Calculations on model 2 of the a-SiO₂/a-InGaZnO₄ interface with a nearby O vacancy and added H (2.1 angstroms inside the InGaZnO₄ (amorphous) from interface 2) with HSE06 hybrid DFT (remark: one site in one model; a lower structure may be missing; the passivant doesn't stay bonded at the defect; its depth differs with its charge; not checked against measurements) yield a binding energy Eb referenced to an isolated H atom, positive for a bound state, for the Fermi level at the valence band maximum of amorphous InGaZnO₄ of 5.10 eV, a binding energy of H relative to a free H atom (positive if bound), Fermi level at midgap of amorphous InGaZnO₄ of 3.79 eV and an Eb(H) at EF = EC of a-InGaZnO₄ (vs. free H atom, Eb > 0 means bound) of 2.48 eV.